cubic BAs, Sb at the B position, charge state q = 0 by r2SCAN + T-matrix (remark: not checked against measurements; rough, as its electronic state depends on the k-points; rough, as an atom is too loosely held to be harmonic) → frequency of resonant phonon scattering 1.2 THz
CuAu-I ordered In₀.₅Ga₀.₅As [P-4m2, No. 115], vacant Ga site, N↑ − N↓ equivalent to 0 μB at q = -1 and 1 μB at q = -2 by DD-r2SCAN (remark: the spin is unsure; may be a broken-symmetry spin state) → (−/2−) double acceptor level above the valence band 0.38 eV, (−/2−) double acceptor level below the conduction band 0.27 eV
isolated slab with 8 metal-atom layers built from bulk ferroelectric Pca21 HfO₂ in the (001) orientation, without surface passivation, polar axis along [001], surfaces designated by the film's polarization as cut by HSE06 on r2SCAN+rVV10 geometries (remark: not checked against measurements; the film left that phase as it relaxed, and what it became depends on the search) → slab energy in excess of the bulk crystal divided by the total area of both surfaces 1.303 J m-2, excess energy over the monoclinic bulk crystal (space group P21/c) 338.8 meV per cation, vacuum level (VL) offset of the +P face with respect to the −P face 0.00 eV
clean (100) surface of silicon with buckled dimers in a p(2×2) arrangement, one impact of a neutral 50 eV Ar atom, incident at 75° from the normal, on a line that passes 0.90 Å from Si at the top and 1.96 Å from Si 0.7 Å below the top, slab at 0 K by r2SCAN molecular dynamics (remark: not checked against measurements; one trajectory, not a mean) → number of the slab's bonds left broken (between the atoms that remain, after relaxing) 0.00